Within r2SCAN meta-GGA, UHfN2 (I41/amd) (remark: the magnetic order is undecided) is found to have a max. atomic moment of 1.32 μ_B, a magnetisation μ_0M of 0.39 T, an abs((N_↑ − N_↓)/(N_↑ + N_↓)) at E_F of 7 % and an energy by which FM order is favored over the best competing order of 1 meV per magnetic atom.

Within r2SCAN meta-GGA, FeW23N48 (C222, no. 21) is found to have a max. atomic moment of 1.05 μ_B, a magnetisation μ_0M of 0.00 T and an energy by which FM order is favored over the best competing order of -7 meV per magnetic atom.

Within r2SCAN meta-GGA, CuCd24Zn7O32 (Cm, no. 8) (remark: the magnetic order is undecided) is found to have a max. atomic moment of 0.67 μ_B, a magnetisation μ_0M of 0.01 T and an energy by which FM order is favored over the best competing order of 0.0 meV per magnetic atom.

Gd2ZrO5 (Cmcm, no. 63) was studied in r2SCAN meta-GGA, where its max. atomic moment equals 6.83 μ_B, its magnetisation μ_0M equals 0.00 T and its energy by which FM order is favored over the best competing order equals -4 meV per magnetic atom.

Ti3AgN (Pm-3m) was studied in r2SCAN meta-GGA, where its max. atomic moment equals 0.22 μ_B, its magnetisation μ_0M equals 0.00 T, its abs((N_↑ − N_↓)/(N_↑ + N_↓)) at E_F equals 0.00 % and its energy by which FM order is favored over the best competing order equals -4 meV per magnetic atom.

Within r2SCAN+U, Ca16LaMo15O48 (P1) is found to have a max. atomic moment of 1.12 μ_B, a magnetisation μ_0M of 0.06 T and an energy by which FM order is favored over the best competing order of -37 meV per magnetic atom.

HfFeAl (Cmcm, no. 63) was studied in r2SCAN meta-GGA, where its max. atomic moment equals 2.40 μ_B, its magnetisation μ_0M equals 0.36 T, its abs((N_↑ − N_↓)/(N_↑ + N_↓)) at E_F equals 5 % and its energy by which FM order is favored over the best competing order equals 6 meV per magnetic atom.

Within r2SCAN+rVV10, Ca2DyRuO6 (C2/m, no. 12) (remark: 4f moments left out) is found to have a max. atomic moment of 1.60 μ_B, a magnetisation μ_0M of 0.00 T and an energy by which FM order is favored over the best competing order of -32 meV per magnetic atom.

Within r2SCAN meta-GGA, La4Ag3Ga (Amm2) is found to have a max. atomic moment of 0.17 μ_B, a magnetisation μ_0M of 0.00 T, an abs((N_↑ − N_↓)/(N_↑ + N_↓)) at E_F of 0.00 % and an energy by which FM order is favored over the best competing order of -5 meV per magnetic atom.

Within r2SCAN meta-GGA, Ti3Si (P4_2/n, no. 86) is found to have a max. atomic moment of 0.60 μ_B, a magnetisation μ_0M of 0.00 T, an abs((N_↑ − N_↓)/(N_↑ + N_↓)) at E_F of 0.00 % and an energy by which FM order is favored over the best competing order of -19 meV per magnetic atom.

TaFePd6 (P4/mmm, no. 123) was studied in r2SCAN meta-GGA, where its max. atomic moment equals 3.60 μ_B, its magnetisation μ_0M equals 0.00 T, its abs((N_↑ − N_↓)/(N_↑ + N_↓)) at E_F equals 0.00 % and its energy by which FM order is favored over the best competing order equals -42 meV per magnetic atom.

Within r2SCAN+rVV10, olivine-type Mn2GeSe4 is found to have a max. atomic moment of 4.38 μ_B, a magnetisation μ_0M of 0.00 T and an energy by which FM order is favored over the best competing order of -64 meV per magnetic atom.

Hf8Ti2FeSb5 (I422) was studied in r2SCAN meta-GGA (remark: the magnetic order is undecided), where its max. atomic moment equals 2.51 μ_B, its magnetisation μ_0M equals 0.08 T, its abs((N_↑ − N_↓)/(N_↑ + N_↓)) at E_F equals 20 % and its energy by which FM order is favored over the best competing order equals 1 meV per magnetic atom.

Ba24Hf5MoO36 (P-3, no. 147) was studied in r2SCAN meta-GGA (remark: the magnetic order is undecided), where its max. atomic moment equals 1.01 μ_B, its magnetisation μ_0M equals 0.02 T and its energy by which FM order is favored over the best competing order equals 0.0 meV per magnetic atom.

Within r2SCAN meta-GGA, MnSn4 (I4/mmm) is found to have a max. atomic moment of 3.74 μ_B, a magnetisation μ_0M of 0.32 T, an abs((N_↑ − N_↓)/(N_↑ + N_↓)) at E_F of 15 % and an energy by which FM order is favored over the best competing order of 36 meV per magnetic atom.

Cu3CrSe4 (P-43m, no. 215) was studied in r2SCAN meta-GGA, where its max. atomic moment equals 1.76 μ_B, its magnetisation μ_0M equals 0.07 T, its abs((N_↑ − N_↓)/(N_↑ + N_↓)) at E_F equals 97 % and its energy by which FM order is favored over the best competing order equals 18 meV per magnetic atom.

MnCdBi (P4/nmm, no. 129) was studied in r2SCAN meta-GGA, where its max. atomic moment equals 4.14 μ_B, its magnetisation μ_0M equals 0.00 T, its abs((N_↑ − N_↓)/(N_↑ + N_↓)) at E_F equals 0.00 % and its energy by which FM order is favored over the best competing order equals -16 meV per magnetic atom.

Within r2SCAN+rVV10, Ag18Bi5WSe18 (P1) is found to have a max. atomic moment of 1.09 μ_B and a magnetisation μ_0M of 0.04 T.

Within r2SCAN meta-GGA, GdCo2Si2 (I4/mmm, no. 139) is found to have a max. atomic moment of 7.11 μ_B, a magnetisation μ_0M of 0.00 T, an abs((N_↑ − N_↓)/(N_↑ + N_↓)) at E_F of 0.00 % and an energy by which FM order is favored over the best competing order of -32 meV per magnetic atom.

Within r2SCAN+rVV10, GdSiB (P-6m2) is found to have a max. atomic moment of 7.06 μ_B, a magnetisation μ_0M of 0.00 T, an abs((N_↑ − N_↓)/(N_↑ + N_↓)) at E_F of 0.00 % and an energy by which FM order is favored over the best competing order of -26 meV per magnetic atom.

Within r2SCAN meta-GGA, Ni2Rh3 (C2/m) is found to have a max. atomic moment of 0.70 μ_B, a magnetisation μ_0M of 0.00 T, an abs((N_↑ − N_↓)/(N_↑ + N_↓)) at E_F of 0.00 % and an energy by which FM order is favored over the best competing order of -5 meV per magnetic atom.

CeIrGe (Pnma, no. 62) was studied in r2SCAN meta-GGA, where its max. atomic moment equals 0.61 μ_B, its magnetisation μ_0M equals 0.17 T, its abs((N_↑ − N_↓)/(N_↑ + N_↓)) at E_F equals 50 % and its energy by which FM order is favored over the best competing order equals 10 meV per magnetic atom.

Within r2SCAN+rVV10, Eu2Y (P63/mmc) is found to have a max. atomic moment of 7.33 μ_B, a magnetisation μ_0M of 0.06 T, an abs((N_↑ − N_↓)/(N_↑ + N_↓)) at E_F of 36 % and an energy by which FM order is favored over the best competing order of -28 meV per magnetic atom.

La7Ag8ZrO16 (Cm, no. 8) was studied in r2SCAN meta-GGA (remark: the magnetic order is undecided), where its max. atomic moment equals 0.06 μ_B and its magnetisation μ_0M equals 0.02 T.